According to r²SCAN+rVV10, La1 Pt1 Te1 (C2/m) has an E_form of -1.4 eV atom⁻¹. According to r2SCAN meta-GGA, Ti4TaPt5 (P4/mmm) has a first-neighbor distance r(Ti–Pt) of 2.77 Å and a first-neighbor distance r(Ta–Ta) of 2.81 Å.